Formula & Symmetry & System & Method & Remark & Result \\
\hline
alpha-Nb2C & Pnma & - & PBEsol & - & density of states within about 0.4 eV of the Fermi level 0.486 states/eV per atom \\
Al6 Nb1 W1 & P4/mmm & - & LAK & - & density of states within about 0.4 eV of the Fermi level 0.385 states/eV per atom \\
TiMoSi4 & P2/c & neutral Mo vacancy, 24-atom cell & r2SCAN & - & density of states within about 0.4 eV of the Fermi level 0.333 states/eV per atom \\
Cu1 O4 Sn3 & P4mm & Al_Sn (site 3 of 3), doped with 16.7% aluminum & rev-vdW-DF2 & - & density of states within about 0.4 eV of the Fermi level 0.097 states/eV per atom \\
O4 Ta1 W1 & P-42_1m & - & SCAN & - & density of states within about 0.4 eV of the Fermi level 0.336 states/eV per atom \\
Ti4CN3 & Pm-3m & - & PBEsol & - & density of states within about 0.4 eV of the Fermi level 0.351 states/eV per atom; shear modulus (Hill average) 220.1 GPa; Young's modulus (Hill average) 528.6 GPa; energy of mixing from TiN and TiC in the Fm-3m structure -28.04 meV/atom; Poisson's ratio (Hill average) 0.201; longitudinal speed of sound in a polycrystal 10.43 km/s \\
Al2 As1 Ga2 N3 & P3m1 & Hg_Al (next to 4 N), substituted fraction x = 1/8 & LAK & - & density of states within about 0.4 eV of the Fermi level 0.068 states/eV per atom \\
Bi3 Pt2 Sb1 & R-3 & - & PBE & - & density of states within about 0.4 eV of the Fermi level 0.319 states/eV per atom \\
C2 I1 Nb3 & P-3m1 & - & LDA & - & density of states within about 0.4 eV of the Fermi level 0.480 states/eV per atom \\
L12 Ag3Au & Pm-3m & B_i×, 32-atom simulation cell & PBE & doubtful & density of states within about 0.4 eV of the Fermi level 0.279 states/eV per atom \\
As3 Mo2 P1 & Cm & Si_As (site 1 of 3), doped with 11.1% silicon & r2SCAN & - & density of states within about 0.4 eV of the Fermi level 0.296 states/eV per atom \\
Mo2 W5 & I4/mmm & Nb_Mo, doped with 25% niobium & BLYP & - & density of states within about 0.4 eV of the Fermi level 0.511 states/eV per atom \\
Ag10 Ni1 Pd1 Sn4 & Fmm2 & - & LDA & - & density of states within about 0.4 eV of the Fermi level 0.341 states/eV per atom \\
Mg1 Se2 Zn1 & P4/mmm & - & LDA & doubtful & density of states within about 0.4 eV of the Fermi level 0.148 states/eV per atom \\
LiZnSb & Pmmn & Cd substituting for Li, under +0.5% of biaxial strain in the (100) plane, 1 in 8 & vdW-DF-C09 & - & density of states within about 0.4 eV of the Fermi level 0.137 states/eV per atom \\
C1 I1 Y1 & - & Cl_C in a sheet, doped with 25% chlorine & PBE & - & density of states within about 0.4 eV of the Fermi level 0.274 states/eV per atom \\